First-principles data

1. Sc3Al8Ge [Cmmm], no spin: DFT (r2SCAN) bulk modulus 91 GPa